DFT results

Task: estimate the HSE06 ΔSCF on r2SCAN+rVV10 geometries result for a surface As atom (bonded to H and 3 Ga; 0.4 Å below the adsorbate-free surface's top heavy atom) beside reacted HCl (split into Cl (on Ga) and H (on As)) on clean (110) surface of GaAs (coverage 0.74 per nm²) (remark: its lab check passed, but had no case like this; its calibration, in a metal, may not carry over; other products may be lower).
Answer: BE(As 3d5/2) relative to E_vac of the surface prior to adsorption (single-line experimental calibration) 46.57 eV